Calculated properties

monoclinic PbCd3Se2S2 (#5), [001]–[010] shear strain: +3% by PBEsol -> lowest optical phonon at the zone centre (negative if imaginary) 33.15 cm⁻¹, mean electronic relative permittivity 7.236, long-wavelength refractive index (mean over directions) 2.690
tetragonal AuBiW2O8 (#82) by r2SCAN -> static dielectric constant 47.5
trigonal Ti3SeS5 (#157) by r2SCAN+D3(BJ) -> formation energy -1.54 eV per atom
orthorhombic ordered Ge0.7Sn0.3 (#44) by r2SCAN -> density 5.441 g/cm³, mean distance to the nearest neighbour 2.554 Å, lattice constant a 4.205 Å, lattice constant b 4.208 Å, lattice constant c 29.82 Å, mean distance from the Sn site to its 4 nearest neighbours 2.627 Å
tetragonal YZnSn2 (#129), -0.5% equibiaxial strain in (001) by PBEsol -> density of states within about 0.2 eV of the Fermi level 0.409 states/eV per atom, energy relative to the unstrained cell 0.429 meV/atom, mean in-plane stress, positive in tension -0.648 GPa
trigonal HgZn5S3Se3 (#156) by PBEsol -> lowest optical phonon at the zone centre (negative if imaginary) 24.66 cm⁻¹
trigonal HfWTiN3 (#164), lattice parameters set to HfZrTiN3 values by LDA -> density of states within about 0.4 eV of the Fermi level 0.509 states/eV per atom
BaSr3Pd (I4mm) by SCAN+rVV10 -> volume 46.9 Å³ per atom
In2Al5P3As4 (R3m) by r2SCAN -> formation energy -0.56 eV per atom
trigonal In3NPSb (#156) by PET-MAD-S 1.6 (machine-learned potential) -> lowest optical phonon at the zone centre (negative if imaginary) 34.21 cm⁻¹
trigonal Li3F2Cl (#164) by PBEsol -> formation energy -2.50 eV per atom
GdIr (P63/mmc) by PET-OMat-S (machine-learned potential) -> lowest optical phonon at the zone centre (negative if imaginary) 78.22 cm⁻¹
monoclinic PdCu2 (#12), uniaxial strain ε = +1.2% along [100] by PBEsol -> volume 12.5 Å³ per atom
Sc2CdSi2 (P4/mbm) by MS0 -> volume 18.6 Å³ per atom
trigonal InGaAlN3 (#156), pressure: 5 GPa by PBEsol (remark: without LO-TO splitting) -> highest zone-center phonon frequency 767 cm⁻¹
face-centered cubic Ag by PBEsol -> density of states within about 0.2 eV of the Fermi level 0.263 states/eV per atom, mean Fermi velocity 14.19 10⁵ m/s, Drude plasma energy (mean over directions) 9.197 eV, resistivity times mean free path, ρλ (mean over directions) 8.363 10⁻¹⁶ Ω m² [expt.: plasma energy 9.01 eV]
orthorhombic MgNiO2 (#47), [001] axis strained by -4.5%, remaining dimensions unchanged by mBJ -> largest spin moment on one atom 1.705 μB
hexagonal Sb2Te, +1.5% equibiaxial strain in (10-10) by rVV10 -> volume 34.2 Å³ per atom
tetragonal Y4Ga2O (#139) by MACE-MPA-0 (machine-learned potential) -> elastic constant C44 30.40 GPa, Poisson's ratio (Hill average) 0.275, longitudinal speed of sound in a polycrystal 4.798 km/s, transverse speed of sound in a polycrystal 2.672 km/s, elastic Debye temperature 310.8 K
orthorhombic Na2CuBi (#63) by r2SCAN -> formation energy -0.27 eV per atom
Ti3RuZn4 (P4/mmm) by MACE-MPA-0 (machine-learned potential) -> lowest optical phonon at the zone centre (negative if imaginary) 62.48 cm⁻¹
monoclinic AlBN2 (#6) by r2SCAN+rVV10 -> volume 9.4 Å³ per atom
cubic LiTaRuSi (#216) by rMS-RPBEl -> mean electron effective mass 0.34 electron masses
monoclinic Sn2Pb2S2TeSe (#6), uniaxial strain ε = +1.2% along [100] by r2SCAN+rVV10 -> energy relative to the unstrained cell 0.299 meV/atom, uniaxial stress, positive in tension 0.275 GPa